According to r²SCAN+rVV10, BiLa₂N (space group #129) has a calculated density of 7.57 g/cm3, an energy above the lowest-energy combination of other phases of -47 meV per atom, a cohesion energy of 5.47 eV per atom and a N(EF) of 0.06 per eV per atom.
According to phonons alone in PBEsol, at 300 K, BeSc₂B₂C (space group #187) has an electron MFP at 300 K of 11.0 nm.
According to Boltzmann equation in PET-MAD, on a structure that the potential relaxed and DFT didn't, ScZnBO₄ (space group #11) (temperature: 300) has a coherence fraction κC/κL at 300 K (MLIP, BTE) of 11 %, a Γ_4ph/Γ_total of heat-carrying modes (300 K, BTE, ML potential) of 10 % and a κ-weighted median phonon MFP (MLIP, BTE, 300 K) of 8.8 nm.
At the hybrid DFT (HSE06) level, ZnGeAsP (space group #3) shows a magnetization M of 0.00 Bohr magnetons per atom.
At the r²SCAN, from the optical spectrum level, LiMgIn (space group P3m1) shows a free-carrier plasma frequency ωp of 5.88 eV.
According to rev-vdW-DF2, infinite-layer CuCaO₂ has a cell volume per atom of 11.7 Å³ per atom.
According to DFT (r2SCAN), Tl3GaF6 (space group Fm-3m) (remark: without LO-TO splitting) has an ω_max(Γ) of 547 1/cm.
At the r²SCAN+D4 level, Ta₂BSe₂ (space group #194) shows a product of bulk resistivity and mean free path along the least favourable axis of 135.3 10⁻¹⁶ Ω m² and a mean plasma frequency ωp,∥ parallel to the layers of 3.73 eV.